Simulation summary

With rev-vdW-DF2, we obtain for Si(CH3)3(N(CH3)2) on Mo(110) a ΔZPE_ads of -0.01 eV, a Bader charge on the adsorbate (net) of -0.10 e, a ΔWF on adsorption, 1.12 nm² per adsorbate of -1.31 eV and an ω_max of the adsorbate (harmonic) of 3025 cm-1.

With rev-vdW-DF2, we obtain for CO2/CoSi2(110) with mixed Co/Si termination a ΔZPE_ads of 0.01 eV, a Bader charge on the adsorbate (net) of -1.48 e, a ΔWF on adsorption, 1.21 nm² per adsorbate of 0.14 eV and an ω_max of the adsorbate (harmonic) of 1239 cm-1.

Calculations on Al(iPr-amd)(CH3)2 adsorbed on Al-terminated θ-CuAl2(001) (iPr-amd: N,N'-diisopropylacetamidinate) with rev-vdW-DF2 yield a ΔZPE_ads of 0.01 eV, a Bader charge on the adsorbate (net) of -1.71 e, a ΔWF on adsorption, 1.83 nm² per adsorbate of -0.37 eV and an ω_max of the adsorbate (harmonic) of 3061 cm-1.

With rev-vdW-DF2, we obtain for PF3 adsorbed on Al-terminated RuAl(100) (remark: an adsorbate has partly split; some starts fell apart, so it may be short-lived) a ΔZPE_ads of -0.03 eV, a Bader charge on the adsorbate (net) of -1.85 e, a ΔWF on adsorption, 1.07 nm² per adsorbate of 1.04 eV and an ω_max of the adsorbate (harmonic) of 690 cm-1.

Calculations on Ru(EtCp)(dmpd) adsorbed on Ru(10-11) (dmpd: 2,4-dimethylpentadienyl) with rev-vdW-DF2 yield a ΔZPE_ads of -0.16 eV, a Bader charge on the adsorbate (net) of -0.15 e, a ΔWF on adsorption, 1.59 nm² per adsorbate of -1.52 eV and an ω_max of the adsorbate (harmonic) of 3144 cm-1.

With rev-vdW-DF2, we obtain for CH3NH2_ads on iridium (111) a ΔZPE_ads of 0.1 eV, a Bader charge on the adsorbate (net) of 0.23 e, a ΔWF on adsorption, 1.03 nm² per adsorbate of -1.13 eV and an ω_max of the adsorbate (harmonic) of 3378 cm-1.

With rev-vdW-DF2, we obtain for SiBr2Cl2 on Si-terminated tetragonal WSi2(112) a ΔZPE_ads of 0.02 eV, a Bader charge on the adsorbate (net) of -0.04 e, a ΔWF on adsorption, 1.24 nm² per adsorbate of -0.05 eV and an ω_max of the adsorbate (harmonic) of 577 cm-1.

With rev-vdW-DF2, we obtain for AlFI2 adsorbed on Al-terminated Al3Ti(110) a ΔZPE_ads of 0.01 eV, a Bader charge on the adsorbate (net) of -1.22 e, a ΔWF on adsorption, 1.4 nm² per adsorbate of 0.32 eV and an ω_max of the adsorbate (harmonic) of 446 cm-1.